Calculated properties

AgC2Rb (#123), on the lattice of KAgC2 by DFT-LDA -> calculated smallest direct gap 2.085 eV
AlB2GaO7Sr (#146) by r2SCAN meta-GGA -> mean electronic relative permittivity 2.447, long-wavelength refractive index (mean over directions) 1.564, birefringence (extraordinary less ordinary index) -0.059
AsBiOSr4 (#107), on the lattice of Sr4SbBiO by r²SCAN+D3(BJ)-ATM (remark: without LO-TO splitting) -> highest zone-center phonon frequency 296 cm-1
Al2B (P-3m1) by DFT-LDA -> formation energy 0.0 eV/atom